Simulation summary

- 3C-CSi (F-43m), I replacing C, 1×10²⁰ cm⁻³ of defects in the +1 charge state, neglecting phonon-carrier scattering: r²SCAN + T-matrix and Boltzmann transport (remark: this method missed its lab check on dopants that give free carriers; may not be converged in the phonon mesh) κL (300 K, defect mass perturbation only) 190 W m⁻¹ K⁻¹
- CH3CH2OH* → CH3CH2O* + H* on Ru(0001) precovered with 9.8 CO/nm², 1.02 nm² of surface per periodic cell: rev-vdW-DF2 (remark: this method missed its lab check on clean surfaces' barriers; the barrier may be too high, as the path starts above the reactants' lowest state) transition-state energy relative to the adsorbed reactant 1.08 eV, reverse barrier height, Eb,rev, from products at infinite separation on the surface 1.40 eV, ΔΔE_TS (covered − clean, each vs. gas phase) 0.10 eV
- isolated slab of 6 cation layers cleaved from bulk rutile GeO2 (P42/mnm) along the (110) plane, p(2×1), clean surfaces, 1 Si on Ge sites per 36 Å², dopants in the top cation layer: r²SCAN+rVV10 (remark: not checked against measurements) mean CN_eff(Si) 4.9, average bond length around silicon 1.762 angstrom, average net Bader charge per Si atom 3.21 e, average bond vector change in regions remote from the dopants 0.00 angstrom
- (0001) face of beta-Si3N4 carrying 6.0 NH2 sites and 6.0 NH sites per nm², band of the rock of SiH3 bonded to N (mixed with the bend of NH bonded to two Si; one mode per cell) at the reacting site after the step N-H* + SiH3(NiPr2) → N-SiH3* + HNiPr2, cell covering 1.5 square nanometres: PBEsol (remark: such values missed their lab check in r2SCAN+rVV10; the product may have lower forms) ω_harm 711 cm-1
- HfO2/SiO2 on Si(001), O atom (bonded to 1 Si at 1.60 Å and 1 Hf at 1.97 Å with an angle of 128°; 2.3 Å from the defect's centre; at the SiO2/HfO2 interface nearest the channel's upper face) at an O vacancy (charge 0; 0.1 Å into the amorphous SiO2 from the SiO2/HfO2 interface nearest the channel's upper face) in a stack: r²SCAN ΔSCF on HSE06 geometries (remark: atoms' shifts narrowly missed their lab check; one small model of the interface; a final state kept from drawing electrons into an empty level) O 1s chemical shift relative to the same atom in the absence of the defect -0.31 eV
- reaction Al(N(CH3)3)* → Al* + N(CH3)3* on Rh(111) precovered with 9.9 AlCl per nm², 1.01 nm² of surface per periodic cell: rev-vdW-DF2 (remark: this method puts whole depositions too far uphill; the surface itself rearranges; the layer rearranges into a higher form than its reference, and a lower one may exist; an adsorbed state may be short-lived) reaction energy at infinite separation of the adsorbed species -0.50 eV
- hydroxylated monoclinic HfO2(-111), with 2.3 terminal OH and 2.3 bridging OH per nm², surface O atom (bonded to 3 Hf, and to Ti of the adsorbate; 1.2 Å below the adsorbate-free surface's top heavy atom) beside intact adsorbed TiF4, coverage 0.76 per nm²: HSE06 ΔSCF on r²SCAN+rVV10 geometries (remark: its lab check passed, but had no case like this) O 1s binding energy (referenced to the vacuum level of the adsorbate-free surface, calibrated to one measured line) 535.49 eV, EB(O 1s) − EB(substrate O 1s) 0.30 eV
- HCOOH* dissociation into HCOO* + H* on the Ir(111) surface at an acac coverage of 1.9 nm⁻², 1.61 nm² cell, acac: acetylacetonate: harmonic transition-state theory on rev-vdW-DF2 (remark: this method missed its lab check on clean surfaces' barriers) base-10 logarithm of the forward reaction rate constant in s⁻¹ at 200 °C 10.5, base-10 logarithm of the forward reaction rate constant in s⁻¹ at 300 °C 10.9, base-10 logarithm of the forward reaction rate constant in s⁻¹ at 400 °C 11.2, log₁₀(k_−1/s⁻¹), reverse step, per site with θ = 1 for each reacting adsorbate, T = 300 °C 5.3
- amorphous multicomponent oxide with In, Ga and Zn cations in a mole ratio of 1:4:1, Ga atom (bonded to 4 O; 3.13 Å from the defect) at an O vacancy holding one H (charge +1; as H on metal; the missing O was bonded to 2 Ga; nearest metals Ga at 1.8 Å, Ga at 2.4 Å, Zn at 2.7 Å, Ga at 2.9 Å and Zn at 3.0 Å): r2SCAN (remark: such values missed their lab check; a learned potential made the glass) C_Q (e²qQ/h) of ⁷¹Ga -22.8 MHz, EFG tensor asymmetry 0.21
- low-density non-crystalline InGaZnO4 (mass density 4.75 g/cm³), H atom (no metal; nearest O at 2.59 and 3.43 Å; H at 0.747 Å) at an O vacancy with two H 3.0 Å away (charge +1; as H2; the missing O was bonded to 1 Ga and 2 Zn; the metals nearest to the vacant site are Ga at 1.8 Å, Zn at 2.6 Å, Zn at 2.8 Å, In at 3.1 Å and Ga at 3.7 Å): LAK on r²SCAN geometries (remark: not checked against measurements; a learned potential made the glass; the structure isn't a minimum in HSE06; this form is never the stable one in HSE06) one-third of the trace of the ¹H hyperfine tensor 5.2 MHz, ¹H HFCC (smallest-magnitude principal component) 3.8 MHz, intermediate-magnitude principal value of the ¹H hyperfine tensor 4.5 MHz, principal hyperfine parameter Aii of ¹H (largest in magnitude) 7.4 MHz
- MFM capacitor at 0 V (ferroelectric: Pca21 Hf0.5Zr0.5O2 (111), both electrodes: Pt (111)), 6 cation planes thick, ordered alloy, fcc Pt strained to fit the film, abrupt single-domain model, polarization counted from cubic fluorite, with 1 O added for each outermost cation at its top interface, polarized away from the top interface: r²SCAN+rVV10 (remark: not checked against measurements; an electrode reconstructed) through-thickness electric field in the film (positive along P, negative against it) -4.4 MV/cm
- quartz (O2Si) (P3221), Bi replacing Si, charge 0, spin 1/2, about C1 symmetry, nucleus: Si with 4 O at 1.60 to 1.62 Å, 4.27 Å from the atom with the most spin: HSE06 (remark: the isotropic part lacks core polarization) Si-29 contact hyperfine constant -12.2 MHz, anisotropic HF interaction constant b for ²⁹Si (defined by A∥ = a + 2b) -1.37 MHz